{"compound": "CsMo3S3", "space_group": "P63/m", "system": "(0001) surface plane, thickness t = 6.6 Å", "method": "DFT (r2SCAN)", "E_vac − EF [eV]": 3.93}